Computed values

| Compound | Theory | Remark | Result |
|---|---|---|---|
| I4/mmm TiAl<sub>3</sub>(001)/P4mm BaTiO<sub>3</sub>(110) interface | r2SCAN+rVV10 | this method failed a lab check: work of separation | interface separation energy 2.00 J/m^2 |
| P4<sub>1</sub>2<sub>1</sub>2 SiO<sub>2</sub>(101)/R3m MoS<sub>2</sub>(0001) interface | r2SCAN+rVV10 | - | interface separation energy 0.106 J/m^2; minimum interfacial distance 1.60 Å; potential step due to the interface dipole 0.650 eV |
| P4mm BaTiO<sub>3</sub>(110)/Pca2<sub>1</sub> HfO<sub>2</sub>(110) interface | r2SCAN+rVV10 | - | interface separation energy 1.90 J/m^2; minimum interfacial distance 1.83 Å; potential step due to the interface dipole -0.0850 eV |
| P6/mmm LaGa2(10-12) on P4/mmm Sr2Nb5O9(001) | r2SCAN+rVV10 | - | interface separation energy 2.03 J/m^2; minimum interfacial distance 2.52 Å; contact potential difference (CPD) -0.247 eV |
| R-3m Pt2Te3(0001) on Pbcn W2C(101) | r2SCAN+rVV10 | - | interface separation energy 1.99 J/m^2; minimum interfacial distance 2.62 Å; contact potential difference (CPD) 0.431 eV |
| F-43m CuI(111)A/P6<sub>3</sub>mc CdSe(10-10) interface | r2SCAN+rVV10 | - | interface separation energy 0.501 J/m^2; minimum interfacial distance 2.36 Å; potential step due to the interface dipole -0.170 eV |
| I4<sub>1</sub>/amd Sn(110)/Pm-3n Mo<sub>3</sub>Ge(110) interface, fit 2 | r2SCAN+rVV10 | - | interface separation energy 3.57 J/m^2; minimum interfacial distance 2.74 Å; contact potential difference (CPD) 0.643 eV |
| P63/mmc Tb(0001) on P6/mmm NbB2(0001) | r2SCAN+rVV10 | - | interface separation energy 4.70 J/m^2; minimum interfacial distance 2.60 Å; contact potential difference (CPD) -3.03 eV |